First-principles data

When the reaction SiMe3(NEt2) → C7H18NSi* + H* (by C-H scission; SiMe3(NEt2) = (diethylamino)trimethylsilane) on W (110), bare (at a gas pressure of 10 Pa, in a 1.13 nm² simulation cell) is calculated with transition-state theory on r²SCAN+rVV10 (remark: this method missed its lab check on sticking probabilities; assumes that the H is carried off), the log10 of the net rate per site in s⁻¹, ignoring competing reactions (150 °C) is 4.3, the log10 of the net rate per site in s⁻¹, ignoring competing reactions (250 °C) is 4.3, the log10 of the net rate per site in s⁻¹, ignoring competing reactions (350 °C) is 4.0 and the log10 of the net rate per site in s⁻¹, ignoring competing reactions (450 °C) is 3.3.
When Ca1 In1 Pd1 in No. 62 (r2SCAN cell and atomic positions, with c > a > b) is calculated with HSE06 + Boltzmann transport with a constant mean free path (remark: the same calculation in r2SCAN missed its lab check; a component's sign depends on the scattering that is assumed; so anisotropic that a polycrystal's value can lie far from the mean), the ordinary weak-field Hall coefficient at 295 K (negative if electron-like) (field along a) is 3.65 ×10⁻¹⁰ m³/C, the ordinary weak-field Hall coefficient at 295 K (negative if electron-like) (field along b) is 0.781 ×10⁻¹⁰ m³/C, the ordinary weak-field Hall coefficient at 295 K (negative if electron-like) (field along c) is 2.53 ×10⁻¹⁰ m³/C and the ordinary weak-field Hall coefficient at 295 K (negative if electron-like) (averaged over directions) is 2.32 ×10⁻¹⁰ m³/C.
When the gas-phase reaction Al(vinyl)Cl2 → AlHCl2 + C2H2 is calculated with CCSD(T)//PBE0-D3(BJ) (remark: not checked against measurements), the activation enthalpy at 298 K (one step) is 211.7 kJ/mol.
We ran HSE06 on layered Y-doped Pca2₁ ZrO2, Y on 6.25% of cation sites filling adjacent cation planes ⊥ b in turn, with compensating vacancies on 1.56% of O sites (fully relaxed Zr30Y2O63 supercell) and found that its mean static permittivity (at fixed strain) is 25.7, its mean optical permittivity is 4.60, its static permittivity along the long axis a (at fixed strain) is 21.1, its static permittivity along b (at fixed strain) is 26.6 and its static permittivity along the polar axis c (at fixed strain) is 29.4.
We ran transition-state theory on optB88-vdW//r²SCAN+rVV10 on MoO2Cl2 adsorbed on a full inhibitor layer of 1,2,4-triazole (bound by triazole + OH* → C2H2N3* + H2O; 3.4 per nm²), less one molecule per cell, on a-SiO2 slab with 4.1 surface OH per nm² (at a gas pressure of 10 Pa, in a 1.45 nm² simulation cell) (remark: not checked against measurements; one patch of a glass that a learned potential made; the slab has a lower form; with estimated vibrations) and found that its log10 of the equilibrium fractional coverage by the intact molecule, ignoring reactions (400 °C) is -5.3.
When the gas-phase reaction Si(vinyl)Cl3 → SiHCl3 + C2H2 is calculated with ωB97M-V//PBE0-D3(BJ) (remark: not checked against measurements), the reaction enthalpy at 298 K is 192.1 kJ/mol, the Gibbs energy of reaction at 298 K and 1 bar is 151 kJ/mol, the Gibbs energy of reaction at 500 K and 1 bar is 121 kJ/mol and the Gibbs energy of reaction at 700 K and 1 bar is 92 kJ/mol.
We ran rev-vdW-DF2 on subsurface F interstitial in Rh(111) (least strongly bound atom of the F adlayer (10.6 nm⁻², 6 per cell), lowest-energy site at a depth of 2.15 to 4.3 Å, other adatoms remaining on the surface) (remark: metastable, as a structure with a displaced host atom lies lower) and found that its largest displacement of a host atom (in the cell, from all its F atoms together) is 0.44 Å and its strain energy of the host lattice (in the cell, from all its F atoms together) is 3.03 eV.
When Pb-substituted Pbca HfO2 (antipolar orthorhombic), Pb/(all cations) = 9.38%, compensating O vacancy site fraction = 4.69% (zero stress, one Hf29Pb3O61 special quasirandom structure (SQS)) is calculated with r²SCAN+rVV10 (remark: not checked against measurements), the shortest edge of the pseudocubic cell is 5.027 Å, the middle edge of the pseudocubic cell is 5.123 Å and the longest edge of the pseudocubic cell is 5.259 Å.